Simulation summary

compound; symmetry; functional; result
La2Ir3Ge; R-3m; PET-OMat-S (machine-learned potential); "elastic constant C44 13.94 GPa; Poisson's ratio (Hill average) 0.383"
Au₂Y₃Si; #123; PET-MAD-S 1.6 (machine-learned potential); "elastic constant C44 25.65 GPa; Poisson's ratio (Hill average) 0.364; longitudinal speed of sound in a polycrystal 3.575 km/s; transverse speed of sound in a polycrystal 1.654 km/s; elastic Debye temperature 195.7 K"
Al₂ZnSc₃; #123; PET-MAD-S 1.6 (machine-learned potential); "elastic constant C44 79.25 GPa; Poisson's ratio (Hill average) 0.235; longitudinal speed of sound in a polycrystal 6.074 km/s; transverse speed of sound in a polycrystal 3.577 km/s; elastic Debye temperature 442.3 K"
InBa₃N₃; #176; PET-OMat-S+D3(BJ) (machine-learned potential); "elastic constant C44 27.05 GPa; Poisson's ratio (Hill average) 0.266; longitudinal speed of sound in a polycrystal 4.052 km/s; transverse speed of sound in a polycrystal 2.287 km/s; elastic Debye temperature 262.0 K"